| Formula | Space group | System | Theory | Result |
|---|---|---|---|---|
| TaCd₆Al₂ | No. 139 | (001)-oriented surface | the study of adsorption in HSE06 (starting from r²SCAN's structures) | O adsorption energy (HSE06) 1.38 eV |
| Na₃TlY₄Se₂S₆ | No. 166 | - | r²SCAN | ρ_calc 4.13 g/cm^3; cohesive energy 4.77 eV atom⁻¹ |
| Ti2RuIr | P4/mmm | (211) surface | r²SCAN | surface energy σ 2.34 J m-2 |
| PbMgAl₂Mo₃O₁₁ | No. 186 | - | r²SCAN | ρ_calc 6.28 g/cm^3; decomposition energy (negative if stable) 17 meV atom⁻¹; cohesive energy 5.79 eV atom⁻¹ |